DFT results

otherwise clean Si(001)-2×1, strained by +3.0% in its plane, reaction SiH2* → SiH* + H* (decomposition of an adsorbed fragment; the group's H moves to a surface Si atom that is bonded to its site) bridging neighbouring atoms of two dimers in one row (Si and Si), 2.51 nm² cell by r²SCAN+rVV10 (remark: a bare dimer is flat rather than buckled in some state; on this stretched face a flat dimer may be lower; the reference surface isn't in its lowest form) -> TS distance between the H and Si atoms that become bonded 1.72 Å, TS bond length of the Si–H bond that is cleaved 1.81 Å, lower bound on the imaginary frequency of the transition state 667 cm⁻¹
otherwise H-terminated 4H-SiC(000-1) with bilayer steps, reaction NH2* → NH* + H* (decomposition of an adsorbed fragment; the group's H moves to a surface Si atom that is two bonds from its site) at two neighbouring atoms of a step's edge (Si-NH2 and bare Si), 2.62 nm² cell by r²SCAN+rVV10 -> TS distance between the H and Si atoms that become bonded 1.69 Å, TS bond length of the N–H bond that is cleaved 1.62 Å, lower bound on the imaginary frequency of the transition state 1396 cm⁻¹